crystal  system  functional  remark  initial-state In 1s core-level binding energy shift relative to the In average in the defect-free film [eV]  initial-state In 1s core-level binding energy shift relative to the same atom in the defect-free structure [eV]
amorphous In-Zn oxide (In:Zn = 2:1)  In atom (bonded to 6 O; 2.96 Å from the defect) at interstitial H (charge +1; as a hydroxyl; nearest metals Zn at 2.4 Å, In at 2.6 Å, In at 2.8 Å, In at 2.9 Å and In at 3.0 Å)  r²SCAN  not checked against measurements; a learned potential made the glass; the structure isn't a minimum in HSE06; without the cell's charged background, about 0.2 eV higher per unit of positive charge; with the core hole its sign may differ  0.39  0.04
amorphous In-Zn oxide (In:Zn = 1:2)  In atom (bonded to 5 O; 3.99 Å from the defect) at an O vacancy with two H 4.1 and 4.2 Å away (charge 0; as two H on metals; the missing O was bonded to 4 In; the metals nearest to the vacant site are In at 2.3 Å, In at 2.6 Å, In at 2.6 Å, In at 2.8 Å and Zn at 3.0 Å)  r²SCAN  not checked against measurements; a learned potential made the glass; with the core hole its sign may differ  -0.04  -0.17
amorphous oxide with a metal composition of In:Ga:Zn = 2:1:3  In atom (bonded to 6 O; 3.24 Å from the defect) at interstitial H (charge +1; as a hydroxyl; nearest metals Zn at 2.5 Å, Zn at 2.5 Å, Zn at 2.6 Å, In at 2.7 Å and In at 3.2 Å)  r²SCAN  not checked against measurements; a learned potential made the glass; includes a lasting rearrangement of the glass; without the cell's charged background, about 0.2 eV higher per unit of positive charge; with the core hole its sign may differ  -0.47  -0.11
amorphous oxide with a metal composition of In:Ga:Zn = 1:3:2  In atom (bonded to 5 O; 3.31 Å from the defect) at an O vacancy holding one H (charge -1; as H on metal; the missing O was bonded to 2 Ga and 1 Zn; nearest metals Ga at 1.6 Å, Zn at 1.7 Å, Ga at 1.9 Å, Ga at 2.9 Å and Zn at 3.4 Å)  r²SCAN  not checked against measurements; a learned potential made the glass; it may ionize in a larger cell; metals trap two of the electrons, and in HSE06 such forms are almost never as stable as charge +1; without the cell's charged background, about 0.2 eV higher per unit of positive charge; with the core hole its sign may differ  -0.19  -0.17